Simulation summary

AMSET without the carriers' screening of phonons (r2SCAN's bands fitted to HSE06's, with spin-orbit coupling) predicts that Cu2SiSe2S (Cmc21) has an electron mobility at 600 K (AMSET) of 37 cm² V⁻¹ s⁻¹, an n-type PF_max at 600 K calculated with AMSET of 16.7 μW/(cm K²), an AMSET thermopower at n = 10¹⁹ cm⁻³ and T = 600 K of -408 μV K⁻¹, a peak n-type ZT at 600 K with an assumed lattice thermal conductivity of 0.77, a second-best-axis μ_n at 600 K computed with AMSET of 33 cm² V⁻¹ s⁻¹ and a polar optical phonon scattering rate of electrons in the pure crystal at 600 K of 56.7 per ps.
an optimally tuned hybrid (PBE-based) gives Zn5Se4S (I-4) a tuned short-range exact-exchange mixing parameter of 34.0 % and a quadratic spread of the Wannier function used to tune the functional of 3.22 Å².
r²SCAN predicts that cubic ordered Mg0.75Zn0.25Se (P-43m) has a bulk modulus of 53 GPa.
Boltzmann equation in r2SCAN gives orthorhombic bismuth metasilicate (Cmc21) a wave-like tunneling fraction of the lattice thermal conductivity at 300 K from the Boltzmann transport equation with r2SCAN of 22.60 %, an anisotropy factor κ_lat(max)/κ_lat(min) at T = 300 K from the BTE with the r2SCAN meta-GGA of 3.00, a minimum over directions of the lattice thermal conductivity κ_l at 300 K from r2SCAN Boltzmann transport of 1.07 W/mK, a r2SCAN BTE mode-averaged phonon linewidth normalized by frequency at 300 K of 4.15 % and a lattice thermal conductivity (κ_xx + κ_yy + κ_zz)/3 at 300 K in r2SCAN of 2.01 W/mK.
r²SCAN predicts that a (001)-oriented K2NiF4-type CrSr2O4 surface has a work function φ of 3.03 eV.
r2SCAN+rVV10 gives KNd(CO3)2 (Pc) an orientation-averaged dn/dp of 6.89 10⁻³ per GPa, a maximum acousto-optic figure of merit M_2 for longitudinal waves of 2.70 10⁻¹⁵ s³/kg and a Brillouin figure (n⁷p²/ρv)_max of 126.2 10⁻⁹ m² s/kg.
TASK predicts that KAsO3 (P212121) has a calculated difference between the minimum direct gap and the fundamental gap with the TASK functional of 0.05 eV.
HSE predicts that rhombohedral TmScB2O6 (R-3) (remark: 4f levels left out) has a calculated smallest direct band-gap energy E_g,dir of 6.61 eV.
r2SCAN+rVV10 predicts that a (010)-oriented triclinic monobasic calcium phosphate surface (P-1) (remark: may be polar) has a surface energy σ of 0.62 J m⁻².
r²SCAN gives Sc3Co4P4 (Immm) a total magnetic moment per atom of 0.00 Bohr magnetons per atom.
HSE06, with r2SCAN's spin-orbit correction predicts that tetragonal strontium hydride bromide (P4/nmm) has a calculated bandgap of the photodiode absorber of 4.76 eV.
r2SCAN+rVV10 predicts that skippenite (Bi2TeSe2) (R-3m) has a rigidity modulus of 20 GPa and an elastic modulus of 49 GPa.
r2SCAN+rVV10 predicts that Ba4VN4 (P-1) has a density of 5.47 g cm⁻³, an energy relative to the most stable decomposition products of 23 meV atom⁻¹ and an atomization energy per atom of 4.77 eV per atom.
r²SCAN predicts that the (221) surface of B2 CoGa (Pm-3m) has a work function φ of 4.60 eV.
r²SCAN gives orthorhombic GaCo4Tb (Cmmm) a formation energy per atom of -0.24 eV per atom.
a fit to the RPA's screening (on r2SCAN's bands) predicts that tetragonal ordered Cd0.2Zn0.8O (I-4m2) has a screening wavenumber of 1.35 Å⁻¹.
r2SCAN+rVV10 predicts that a (011)-oriented orthorhombic NbI2Cl2 surface (Immm) has an E_vac − E_VBM of 6.35 eV.
HSE06, with r2SCAN's spin-orbit correction predicts that monoclinic CdNa2Ge2S6 (Cc) (wavelength: 355, thickness: 2000, diameter: 80, bias: 5, gap: HSE06, bands: semilocal, hole mobility: 2) (remark: with an input set by hand) has a calculated bandgap of the photodiode absorber of 3.45 eV.
r²SCAN gives tetragonal AlHg2AgS4 (I-4) a formation energy per atom of -0.55 eV per atom.
G0W0 from r2SCAN gives tetragonal Al2GeSe (I-42d) a calculated E_g,dir − E_g (G0W0, no excitonic effects) of 0.20 eV.
r²SCAN predicts that a (001)-oriented tetragonal Ga2CuAsTe2 surface (I-4m2) has a surface energy σ of 0.40 J m⁻².
r²SCAN predicts that YPdAu2 (Pmmn) has a density of 13.00 g cm⁻³, an energy relative to the most stable decomposition products of 3 meV atom⁻¹, an atomization energy per atom of 4.58 eV per atom and a Fermi-level density of states of 0.34 per eV per atom.
r2SCAN+rVV10 gives hexagonal Al4SiC4 a largest principal value of the r2SCAN BTE lattice thermal conductivity tensor at 300 K of 33.41 W/mK.
r2SCAN+rVV10 predicts that monoclinic Li2P2S6 (C2/m) has a formation energy per atom of -0.68 eV per atom.